Calculated properties

Formula & System & Method & Remark & Result \\
\hline
N on O's site near the interface of SiO2 on the polar faces of Al0.25Ga0.75N & 5.6 Å into the amorphous SiO2 from interface 1, the metal face, (0001), of Al0.25Ga0.75N against SiO2, at a site bonded to 2 Si & HSE06 hybrid DFT & one site in one model; this method missed its lab check & thermodynamic transition level ε(0/-1) relative to the valence band maximum of amorphous SiO$_2$ 3.57 eV; trap level (0/-1) below E$_C$ of a-SiO$_2$ 3.90 eV \\
interstitial O near the interface of orthorhombic Hf0.5Zr0.5O2(100) on amorphous SiO2 & 0.1 Å into the orthorhombic Hf0.5Zr0.5O2 from interface 1, bonded to 2 Hf + 1 Zr at charge +1, bonded to 1 Hf + 1 Si + 1 Zr at charge -2 & HSE06 hybrid DFT & one site in one model; the defect moves or rebonds away from this site; this method missed its lab check & thermodynamic transition level ε(0/-2) relative to the valence band maximum of amorphous SiO$_2$ 2.71 eV; trap level (0/-2) below E$_C$ of a-SiO$_2$ 4.76 eV \\
H interstitial near the interface of SiO$_2$ on the (0001) and (000-1) faces of 4H-SiC, model 3 & 4.7 Å into the 4H-SiC from interface 2, the C face, (000-1), of 4H-SiC against SiO2, bonded to 1 C at charge +1, bonded to 3 Si at charge -1 & HSE06 hybrid DFT & one site in one model; a metastable level; this method missed its lab check & thermodynamic transition level ε(0/-1) relative to the valence band maximum of amorphous SiO$_2$ 4.01 eV; trap level (0/-1) below E$_C$ of a-SiO$_2$ 3.46 eV \\
O interstitial near the amorphous La$_2$O$_3$/amorphous SiO$_2$ interface & 1.8 Å into the amorphous La2O3 from interface 1, bonded to 4 La at charge +2, bonded to 4 La at charge -2 & HSE06 hybrid DFT & one site in one model; a metastable level; includes a wider rearrangement of the stack; the defect moves or rebonds away from this site; not converged with the cell's size; this method missed its lab check & thermodynamic transition level ε(-1/-2) relative to the valence band maximum of amorphous SiO$_2$ 3.20 eV; trap level (-1/-2) below E$_C$ of a-SiO$_2$ 4.27 eV \\